Calculated properties

According to r²SCAN-D4//ωB97X-D3(BJ), electron-impact cracking of P(SH)3 gas to P(SH)2⁺ + SH + 2e⁻ (remark: not checked against measurements) has a thermodynamic threshold energy at 0 K of 9.87 eV.

According to LDA on r²SCAN+rVV10 geometries, an isolated slab with 8 metal-atom layers built from bulk ferroelectric Pca21 HfO2 in the (001) orientation (polarization along c, 1 F⁻ adsorbed on the positive surface and 1 O replaced by F on the negative surface per 26 Å² cell) (remark: not checked against measurements; rough, as the bare film leaves this phase) has a reaction energy ΔE_r of the bare film with HF, releasing H2O, per pair of charges placed on the faces (negative if exothermic) of -1.650 eV.